Computed values

With r2SCAN+rVV10, we obtain for Cu2CdI4 (space group I-42m) a magnetic moment per atom of 0.00 Bohr magnetons per atom.